Simulation summary

Task: estimate the DFT (LDA) result for orthorhombic Hf<sub>2</sub>B<sub>3</sub> [Cmcm].
Answer: calculated energy band gap 0.0 eV

Q: What does DFT-r2SCAN give for a (01-12)-oriented surface of rhombohedral CdNi<sub>4</sub>O<sub>8</sub> [R-3m]?
A: The specific surface energy is 0.9 J m-2.

Task: estimate the DFT-r2SCAN result for Dy2TeS2 [Immm].
Answer: formation enthalpy -2.2 eV atom⁻¹

Q: What does the study of a defect (r2SCAN+rVV10, against HSE06's band edges) give for Ga<sub>Te</sub> in orthorhombic BaTeS<sub>3</sub> [Pnma]?
A: The defect formation enthalpy at mid-gap E<sub>F</sub> under the growth conditions most favourable to the defect is 1.01 eV and the mid-gap defect formation energy minimised over sites and allowed chemical potentials is 1.01 eV.

Q: What does DFT-r2SCAN give for neutral v<sub>Cu</sub> in monoclinic Cu<sub>3</sub>Ga<sub>3</sub>Te<sub>4</sub>Se<sub>2</sub> [C2]?
A: The change in total supercell magnetisation on introducing a vacancy is 0.00 Bohr magnetons.

Task: estimate the DFT-r2SCAN result for a (10-13)-oriented surface of hexagonal SrAgP [P6<sub>3</sub>/mmc].
Answer: specific surface energy 0.9 J m-2

Q: What does r2SCANh give for monoclinic Mg<sub>3</sub>Te<sub>2</sub>Se [Cc]?
A: The formation enthalpy is -1.2 eV atom⁻¹.

Task: estimate the HSE06+D3 result for hexagonal GeW<sub>7</sub>S<sub>16</sub> [P-6m2].
Answer: calculated energy band gap 0.0 eV

Q: What does DFT-r2SCAN give for tetragonal LaCoGe [P4/nmm]?
A: The rigidity modulus is 35 GPa and the Young's modulus (Y) is 87 GPa.

Task: estimate the RPA, on RPBE's structures result for a (0001)-oriented surface of hexagonal close-packed technetium.
Answer: ΔE_H* (RPA) -0.73 eV, CO adsorption energy (RPA) -1.33 eV and ΔE_H* − ΔE_CO* at the RPA level 0.61 eV

Q: What does DFT-r2SCAN give for PbFCl-type zirconium oxysulfide?
A: The calculated energy band gap is 1.2 eV.

Q: What does r2SCAN+rVV10 give for tetragonal Sr<sub>2</sub>As [I4/mmm]?
A: The ρ is 4.29 g/cm^3, the energy above the lowest-energy combination of other phases is 87 meV atom⁻¹, the atomization energy per atom is 3.38 eV atom⁻¹ and the density of states at the Fermi level is 0.25 per eV per atom.